Computed values

Task: estimate the BLYP result for a neutral Mg vacancy (site 3 of 3) in CaMg6VO8 (P4/mmm) (32-atom cell).
Answer: calculated highest occupied to lowest unoccupied eigenvalue gap 0.070 eV

Q: What does DFT-HSE06 give for magnesium-site gold (Au_Mg) in orthorhombic SnMg2GeN4 (Pmn21) (1 in every 8 substituted)?
A: The calculated highest occupied to lowest unoccupied eigenvalue gap is 1.123 eV, the net spin magnetic moment per cell is 1 μ_B and the largest local magnetic moment (spin contribution) is 0.333 μ_B.